Calculated properties

crystal  symmetry  theory  largest atomic moment [μB]  magnetisation [T]  size of the spin polarisation at Fermi level [%]  lead of parallel spins over the best other order [meV per magnetic atom]
FeKH3  P6_3/mmc  PBE  1.57  0.32  54  2